Crystal  Symmetry  System  Theory  Remark  Result
TiSi2  Fddd  free-standing 1.21 nm diameter [100] nanowire, with a the shortest axis and c the longest, 39 atoms per repeat, as Ti13Si26  RPBE on rescaled r²SCAN geometries  not checked against measurements; partly reconstructed from the ideal cut  excess energy over the bulk crystal (0 K) 0.482 eV/atom; excess energy per nominal surface area (0 K) 1.63 J/m²
diamond cubic Si  Fd-3m  Mn on Si's site, charge +1, spin 1, about Td symmetry, nucleus: Si with 4 Si at 2.36 Å, 5.95 Å from the atom with the most spin, mean of 12 alike  hybrid DFT (HSE06)  may be spin-contaminated; the isotropic part lacks core polarization  isotropic ²⁹Si hyperfine coupling a 3.17 MHz; axial ²⁹Si hyperfine coupling b (A∥ = a + 2b) 1.73 MHz
AlN  P63mc  Ge on Al's site at the I1 stacking fault on (0001), charge +1  HSE06 on r²SCAN geometries  not checked against measurements  segregation energy (on the site nearest the fault plane, negative if bound, from the side of the polar fault on which the guest's energy is lower) 0.046 eV; segregation energy (on the lowest site near the fault, negative if bound, from the side of the polar fault on which the guest's energy is lower) 0.000 eV
3C-SiC  F-43m  Mg on Si's site, in its lowest form at each charge  DD-r²SCAN  not checked against measurements  transition level above valence band (-1/-2) 1.44 eV; pressure coefficient of the transition level's height above the valence band (-1/-2) 3 meV/GPa; pressure coefficient of the transition level's depth below the conduction band (-1/-2) -4 meV/GPa
beta-Ga2O3  C2/m  N on O's site, in its lowest form at each charge  DFT (r2SCAN)  not checked against measurements  transition level above valence band (+1/0) 0.55 eV; pressure coefficient of the transition level's height above the valence band (+1/0) -9 meV/GPa; pressure coefficient of the transition level's depth below the conduction band (+1/0) 54 meV/GPa
free pair of neutral indium and iodine atoms  -  pair energy minus the sum of the isolated-atom energies, lowest state found  scalar-relativistic MP2  not checked against measurements  interaction energy (2.4 Å apart) -3.140 eV
Si₀.₅Ge₀.₅(100)-(2×1):H surface (one H per dimer atom)  -  reaction Si-H* + WF6 → Si-WF5* + HF (ligand exchange on a hydrogen-ended surface), 1.22 nm² simulation cell  rev-vdW-DF2//r²SCAN+rVV10  not checked against measurements; a higher saddle may lie on the way; one random arrangement of the alloy  activation barrier (from the adsorbed state) 1.74 eV; transition-state energy (relative to the separated reactants) 1.45 eV; reverse barrier (from the adsorbed products) 0.57 eV; overall barrier (largest rise from any state to a later one, desorption included) 1.74 eV
aqueous cleavage of the Si-O bond of Si(CH3)3-OSi(OH)3 (a cluster model of a silylated oxide or low-k film) by H3PO4 with H3O⁺  -  3 additional explicit water molecules, 1 M preassociated etchant, direct pathway without adduct formation  PBE0-D3(BJ)/SMD//B3LYP-D4  this method missed its lab check  Gibbs energy of the reactant complex relative to the separated reactants (25 °C) 11.8 kJ/mol; Gibbs energy of the transition state relative to the separated reactants (Si-O forms, Si-O breaks and 2 H transfers, 25 °C) 100.0 kJ/mol; Gibbs energy of the product complex relative to the separated reactants (25 °C) -0.6 kJ/mol
free pair of neutral titanium and lanthanum atoms  -  pair energy minus the sum of the isolated-atom energies, lowest state found  scalar-relativistic r²SCAN  not checked against measurements; r2SCAN's free Ti atom has a configuration that isn't the lowest in CCSD(T); r2SCAN's free La atom has a configuration that isn't the lowest in CCSD(T)  interaction energy (1.6 Å apart) 10.05 eV; interaction energy (1.8 Å apart) 2.174 eV; interaction energy (2 Å apart) -0.769 eV; interaction energy (2.2 Å apart) -1.703 eV
amorphous InGaZnO_x (In/Ga/Zn molar ratio 1/2/1)  -  Ga atom (bonded to 5 O; 3.82 Å from the defect) at interstitial H (charge -1; as H on metal; nearest metals Zn at 1.6 Å, In at 2.2 Å, Ga at 2.2 Å, Ga at 3.3 Å and Zn at 3.6 Å)  DFT (r2SCAN)  not checked against measurements; a learned potential made the glass; usually not the lowest form at this charge; includes a lasting rearrangement of the glass; without the cell's charged background, about 0.2 eV higher per unit of positive charge; with the core hole its sign may differ  initial-state Ga 1s binding-energy shift (relative to its element's mean in the defect-free film) -0.05 eV; initial-state Ga 1s binding-energy shift (relative to the same atom without the defect) 0.21 eV
amorphous Ta₂O₅ surface bearing 4.7 OH groups per nm²  -  reaction O-H* + Ru(EtCp)(dmpd) → O-Ru(EtCp)* + Hdmpd (Ru(EtCp)(dmpd) = (2,4-dimethylpentadienyl)(ethylcyclopentadienyl)ruthenium), 1.27 nm² periodic slab model  ωB97M-V//r²SCAN+rVV10  not checked against measurements; one patch of a glass that a learned potential made; the slab has a lower form  reaction energy (from the separated reactants to the adsorbed products) -1.00 eV; reaction energy (from the separated reactants to the separated products) 0.90 eV; reaction energy (from the separated reactants to the separated products, with the surface annealed) 0.09 eV; desorption energy of the gaseous product 1.90 eV
clean (110) surface of tungsten  -  O atom (bonded to H and C, and to W of the surface; donating an H bond to O) of intact adsorbed acetylacetone (enol), adsorption density 0.88 nm⁻²  r²SCAN ΔSCF on r²SCAN+rVV10 geometries  not checked against measurements  core-level O 1s binding-energy shift (relative to O bonded to H and C in gaseous Hacac, after adding the adsorbate-free surface's work function) -0.96 eV; initial-state part of the O 1s shift (relative to O bonded to H and C in gaseous Hacac, after adding the adsorbate-free surface's work function) 1.85 eV; final-state (screening) part of the O 1s shift (relative to O bonded to H and C in gaseous Hacac, after adding the adsorbate-free surface's work function) -2.81 eV
180° domain wall on the (010) plane of Pca2_1 HfO₂  -  wall model: tetragonal pattern reversed, polar layers in register (local Pbca symmetry), ε_biaxial = -3% across the polar axis  r²SCAN+rVV10  not checked against measurements  calculated band gap (of a single domain, on the supercell's k-mesh) 4.90 eV; calculated band gap (with the walls, on the supercell's k-mesh) 4.86 eV; valence band edge relative to a single domain's -0.02 eV; conduction band edge relative to a single domain's -0.06 eV
substitutional chlorine impurity (Cl_O) in amorphous In-Ga-Zn-O of composition In:Ga:Zn = 2:1:1  -  site average  hybrid DFT (HSE06)  a learned potential made the glass; not checked against measurements  reaction energy of filling the O vacancy (negative if favourable) (from ½Cl2, charge 0 when empty and +1 when filled, Fermi level at the conduction band minimum) -1.59 eV; reaction energy of filling the O vacancy (negative if favourable) (from ½Cl2, charge +2 when empty and +1 when filled, Fermi level at the conduction band minimum) -1.73 eV
clean MgO(100)  -  surface Mg atom (bonded to 5 O, and to N of the adsorbate; 0.1 Å above the adsorbate-free surface's top heavy atom) beside intact adsorbed SiMe3(NMe2), adsorption density 0.71 nm⁻²  PBEsol ΔSCF on r²SCAN+rVV10 geometries  its lab check passed, but had no case like this  core-level Mg 2p3/2 binding-energy shift (relative to the substrate's own line) 0.49 eV
clean (0001) surface of cobalt  -  surface Co atom (bonded to H and 9 Co; level with the adsorbate-free surface's top heavy atom; one of 3 alike) beside reacted HBr (split into Br (on Co) and H (on Co)), adsorption density 1.19 nm⁻²  r²SCAN ΔSCF on r²SCAN+rVV10 geometries  other products may be lower; about the mean of a spin-split line  core-level Co 2p3/2 binding-energy shift (relative to the substrate's own line) -0.10 eV; initial-state part of the Co 2p3/2 shift (relative to the substrate's own line) -0.12 eV; final-state (screening) part of the Co 2p3/2 shift (relative to the substrate's own line) 0.02 eV
gaseous TiF⁻  -  triplet, anion of: titanium monofluoride  ωB97M-V//ωB97X-D3(BJ)  the singlet is spin-contaminated, so the true gap is probably about twice this  electronic energy of the singlet relative to the triplet 0.41 eV
SiGe (F-43m) with Bi on 1.56% of the Si sites (3.7×10²⁰ cm⁻³)  -  ordered alloy, periodic array of neutral dopants, at the undoped r2SCAN lattice, no spin-orbit coupling  TASK on r²SCAN geometries  not checked against measurements  shift of the valence band edge on doping (aligned at the host's cores) -0.013 eV; spectral weight kept by the valence band edge 99 %; share of the valence band edge on Bi 1.4 %; shift of the conduction band edge on doping (aligned at the host's cores) -0.058 eV; spectral weight kept by the conduction band edge 87 %; share of the conduction band edge on Bi 4.4 %
aqueous cleavage of the Ga-O bond of Ga(OH)2(H2O)-OZn(OH)(H2O)2 (a cluster model of an oxide of In, Ga, Zn or Sn, such as IGZO or ITO) by acid hydrolysis with H3O⁺  -  3 extra explicit H2O, [etchant] = 1 M, hydrolysis pathway  r²SCAN-D4/SMD//B3LYP-D4  this method missed its lab check; the metal has fewer neighbors than in many solids, so may react far more easily than its film; the metal may hold too few waters; ωB97M-V's barriers on metals are below measured ones; forms with a further bridge, which can be much lower, were left out  Gibbs energy barrier at 25 °C (largest rise from the reactants or any minimum reached first) 64.1 kJ/mol; log10 of the Eyring rate per bond in s⁻¹ (25 °C, 1 mol/L of etchant) 1.6
alpha-aluminium oxide  -  Ni(Al) center, charge +1, atom: O with 1 Ni at 1.88 Å and 3 Al at 1.88 to 2.03 Å, 1.9 Å from the defect  r²SCAN ΔSCF  such values missed their lab check  core-level O 1s binding-energy shift (relative to the perfect crystal) 0.26 eV; initial-state part of the O 1s shift (relative to the perfect crystal) 1.22 eV; final-state (screening) part of the O 1s shift (relative to the perfect crystal) -0.96 eV
gas-phase dissociative electron attachment e⁻ + CuCp(py) → Cu(py) + Cp⁻  -  py: pyridine  ωB97M-V//ωB97X-D3(BJ)  not checked against measurements  thermochemical threshold energy at 0 K 1.55 eV
ZrB2  P6/mmm  interstitial Co  DFT (r2SCAN)  not checked against measurements; may not be converged with the cell's size; it pushes an atom of B off its site  solution energy (against bulk Co) 6.27 eV
side-chain bond scission in cyclo[C(C(C)(CH₂))CHCHC(CH₂)CHCH]* to form cyclo[C(C(C)(CH))CHCHC(CH₂)CHCH]* and H* on Ru(0001)  -  -  rev-vdW-DF2  this method missed its lab check  activation barrier from the adsorbed reactant 0.72 eV
Ni5Al3  Cmmm  interstitial Ni, Ni-Ni dumbbell on Ni's site, oriented about ⟨001⟩, with the a axis shorter than b  PBEsol + dilute-defect thermodynamics  not checked against measurements  effective (Arrhenius) formation energy at 300 °C (stoichiometric crystal) 3.81 eV; effective (Arrhenius) formation energy at 300 °C (0.2 at.% excess Al) 3.97 eV; effective (Arrhenius) formation energy at 300 °C (0.2 at.% excess Ni) 3.64 eV